{"compound": "Ni6InGaN", "space_group": "F-43m", "method": "r²SCAN", "density of states within about 0.4 eV of the Fermi energy [states/eV per atom]": 0.597, "ΔE_mix vs. Fm-3m Ni6In2N and Fm-3m Ni6Ga2N [meV/atom]": 16.79}